First-principles data

formula  space group  theory  result
gadolinium oxybromide  P4/nmm  r2SCAN+rVV10  cutoff MFP giving half of the total lattice thermal conductivity at 300 K by the BTE with the r2SCAN meta-GGA 21.1 nm; 4ph scattering rate Γ_4ph normalised by the total rate for heat-carrying modes at 300 K (BTE with r2SCAN force constants) 10.5 %
CaPt3O6  Immm  r2SCAN meta-GGA  cutoff MFP giving half of the total lattice thermal conductivity at 300 K by the BTE with the r2SCAN meta-GGA 42.0 nm; 4ph scattering rate Γ_4ph normalised by the total rate for heat-carrying modes at 300 K (BTE with r2SCAN force constants) 4.7 %; lattice heat conductivity over linear thermal expansivity (λ_lat/α) at 300 K with the r2SCAN functional 2.78 MW/m
IrO₁₂Y₆  R3̄  r2SCAN meta-GGA  cutoff MFP giving half of the total lattice thermal conductivity at 300 K by the BTE with the r2SCAN meta-GGA 45.7 nm; 4ph scattering rate Γ_4ph normalised by the total rate for heat-carrying modes at 300 K (BTE with r2SCAN force constants) 6.8 %; lattice heat conductivity over linear thermal expansivity (λ_lat/α) at 300 K with the r2SCAN functional 0.68 MW/m
GeSnTe₂  P2/m  r2SCAN+rVV10  cutoff MFP giving half of the total lattice thermal conductivity at 300 K by the BTE with the r2SCAN meta-GGA 50.4 nm; 4ph scattering rate Γ_4ph normalised by the total rate for heat-carrying modes at 300 K (BTE with r2SCAN force constants) 7.2 %
CaMnGe  P4/nmm  r2SCAN meta-GGA  cutoff MFP giving half of the total lattice thermal conductivity at 300 K by the BTE with the r2SCAN meta-GGA 21.2 nm; 4ph scattering rate Γ_4ph normalised by the total rate for heat-carrying modes at 300 K (BTE with r2SCAN force constants) 9.2 %
Al3CrS6  R3  r2SCAN meta-GGA  cutoff MFP giving half of the total lattice thermal conductivity at 300 K by the BTE with the r2SCAN meta-GGA 32.9 nm; 4ph scattering rate Γ_4ph normalised by the total rate for heat-carrying modes at 300 K (BTE with r2SCAN force constants) 3.4 %
AgCsGd₂S₄  Cmcm  r2SCAN+rVV10  cutoff MFP giving half of the total lattice thermal conductivity at 300 K by the BTE with the r2SCAN meta-GGA 35.7 nm; 4ph scattering rate Γ_4ph normalised by the total rate for heat-carrying modes at 300 K (BTE with r2SCAN force constants) 9.0 %
GdH₂O₂Y  Pmc2₁  r2SCAN meta-GGA  cutoff MFP giving half of the total lattice thermal conductivity at 300 K by the BTE with the r2SCAN meta-GGA 124.7 nm; 4ph scattering rate Γ_4ph normalised by the total rate for heat-carrying modes at 300 K (BTE with r2SCAN force constants) 3.3 %
r-boron monosulfide  -  r2SCAN+rVV10  cutoff MFP giving half of the total lattice thermal conductivity at 300 K by the BTE with the r2SCAN meta-GGA 265.9 nm; r2SCAN-BTE orientationally averaged lattice thermal conductivity at 300 K in the isotopically pure limit 173.41 W m-1 K-1; 4ph scattering rate Γ_4ph normalised by the total rate for heat-carrying modes at 300 K (BTE with r2SCAN force constants) 2.2 %
cerium oxyselenide  Pnnm  r2SCAN meta-GGA  cutoff MFP giving half of the total lattice thermal conductivity at 300 K by the BTE with the r2SCAN meta-GGA 7.5 nm; 4ph scattering rate Γ_4ph normalised by the total rate for heat-carrying modes at 300 K (BTE with r2SCAN force constants) 10.3 %
ZnCo2O4  P4122  r2SCAN meta-GGA  cutoff MFP giving half of the total lattice thermal conductivity at 300 K by the BTE with the r2SCAN meta-GGA 218.1 nm; 4ph scattering rate Γ_4ph normalised by the total rate for heat-carrying modes at 300 K (BTE with r2SCAN force constants) 4.9 %; lattice heat conductivity over linear thermal expansivity (λ_lat/α) at 300 K with the r2SCAN functional 2.40 MW/m
Gd₆O₁₂W  R3̄  r2SCAN meta-GGA  cutoff MFP giving half of the total lattice thermal conductivity at 300 K by the BTE with the r2SCAN meta-GGA 46.7 nm; 4ph scattering rate Γ_4ph normalised by the total rate for heat-carrying modes at 300 K (BTE with r2SCAN force constants) 7.7 %